DFT results

According to DFT (r2SCAN), SrCa3O4 (space group Cmmm) has a shear modulus G of 74 GPa and a Young's modulus of 181 GPa.
At the DFT (r2SCAN) level, CdCr2S4 thiospinel shows a shear modulus G of 34 GPa and a Young's modulus of 92 GPa.
At the r2SCAN+U level, CuCdMn2O6 (space group C2/m) shows a shear modulus G of 53 GPa and a Young's modulus of 137 GPa.
At the DFT (r2SCAN) level, La3Cu4As4O2 (space group I4/mmm) shows a shear modulus G of 42 GPa and a Young's modulus of 109 GPa.
According to r2SCAN+rVV10, BaAu2GeS4 (space group I222) has a shear modulus G of 12 GPa and a Young's modulus of 32 GPa.
According to r2SCAN+rVV10, cubic PbTiO3 (space group Pm-3m) has a shear modulus G of 106 GPa and a Young's modulus of 270 GPa. Experimentally, PbTiO3 (P4mm) has a Young's modulus of 81 GPa (298 K).
According to r2SCAN+rVV10, Li2Sr2Zn (space group C2/c) has a shear modulus G of 7 GPa and a Young's modulus of 19 GPa.
At the DFT (r2SCAN) level, SrPd2Al5 (space group P4mm) shows a shear modulus G of 38 GPa and a Young's modulus of 99 GPa.
At the DFT (r2SCAN) level, Ti(SeO3)2 (space group P21/c) shows a shear modulus G of 26 GPa and a Young's modulus of 66 GPa.
According to r2SCAN+D4, SiSe (space group Cmc21) has a shear modulus G of 20 GPa and a Young's modulus of 48 GPa.
According to DFT (r2SCAN), Dy3Pd2Ge3 (space group Cmcm) has a shear modulus G of 57 GPa and a Young's modulus of 145 GPa.
At the DFT (r2SCAN) level, TlBi3O4Br2 (space group Amm2) shows a shear modulus G of 21 GPa and a Young's modulus of 54 GPa.
At the DFT (r2SCAN) level, SrAu3Al4 (space group P4/mmm) shows a shear modulus G of 37 GPa and a Young's modulus of 97 GPa.
At the r2SCAN+rVV10 level, cubic Laves phase HfMo2 shows a shear modulus G of 73 GPa and a Young's modulus of 196 GPa.
According to r2SCAN+rVV10, Ba2W3O10 (space group C2/m) has a shear modulus G of 71 GPa and a Young's modulus of 182 GPa.
According to r2SCAN+rVV10, Fe7Al3 (space group C2/m) has a shear modulus G of 60 GPa and a Young's modulus of 160 GPa.